Calculated properties

Within r²SCAN, ThCr2Si2-type KNi₂Se₂ is found to have a magnetisation μ0M in r2SCAN of 0.27 T, a self-consistent anisotropy field in r2SCAN of 9.4 T, a self-consistent bound on the energy product in r2SCAN of 15 kJ/m³ and a self-consistent magnetic hardness κ in r2SCAN of 4.14. Within r²SCAN+rVV10, rhombohedral RbInBr₂ (No. 166) is found to have a formation energy of -1.31 eV/atom.